Mo3O16P4 in P2_1/c; r²SCAN+U; formation energy: -2.26 eV/atom
Al8LaPd4 in I4/mmm; r2SCAN; colour CIELAB (L*): 79; colour CIELAB (a*): 2; colour CIELAB (b*): 3; colour CIELAB (C*): 4